Calculated properties

At the r2SCAN level, Cr2Ti5N7 in C2/m, monoclinic (ordering with C2/m symmetry, 48% of pairs unlike) (remark: doubtful: it includes the strain energy of another functional's geometry) shows an enthalpy of formation of -1.60 eV atom⁻¹.